{"formula": "[Ag(C2H7NO)(OH)](aq)", "case": "linear, singlet, ligand bound by 1 amine N, protonated at alcohol O; ligand, in any protonation state: ethanolamine", "xc": "ωB97M-V/SMD//B3LYP-D4 with no outer waters", "Wiberg bond order from Ag to the ligand's amine N": 0.28, "Wiberg bond order from Ag to hydroxide": 0.32}